{"compound": "V_O–F pair near the monoclinic HfO2(001)/amorphous SiO2 heterointerface", "system": "distance to interface 1 = 5.9 Å, in m-HfO2", "method": "r2SCAN", "remark": "one site in one model; not checked against measurements", "passivation reaction energy (negative if exothermic) exchanging atoms with F2 molecules (Fermi level at mid-gap of monoclinic HfO2) [eV]": -5.93, "passivation reaction energy (negative if exothermic) from HF, releasing 1/2 H2 (Fermi level at mid-gap of monoclinic HfO2) [eV]": -3.12}